First-principles data

| formula | symmetry | system | functional | remark | result |
|---|---|---|---|---|---|
| SrSiV2O8 | P-3 | (10-10) surface, 9.2 Å film | DFT (PBEsol) | - | ionization potential 8.35 eV |
| Rb2ReFCl5 | I4mm | neutral missing Re atom, 36 atoms per supercell, pure elements as reference | r2SCAN+rVV10 | doubtful: it includes the strain energy of another functional's geometry | defect formation enthalpy ΔHf 7.86 eV |
| In8P4As3Sb | P3m1 | neutral In interstitial, 48-atom cell, from the pure elements | DFT (PBEsol) | - | defect formation enthalpy ΔHf 1.72 eV |
| Zr6Zn5In | Immm | (001) facet, 13.1 Å slab | DFT (PBEsol) | - | WF 3.87 eV |
| InGaSe2 | P-1 | - | HLE16 | - | directionally averaged hole effective mass (harmonic mean) 0.420 mₑ |
| TiRu2Pt2Al3 | P4mm | (110) facet, 8.7 Å slab | r2SCAN meta-GGA | - | surface energy 1.84 J/m2 |
| TiNbSi | P31m | substitutional Mo impurity at the Ti site, 1 out of 9 | HSE06 hybrid DFT | - | substitution energy 1.05 eV |
| YCrO4 | I41/amd | (110) facet, 7.5 Å slab | DFT (PBEsol) | - | surface energy 0.74 J/m2 |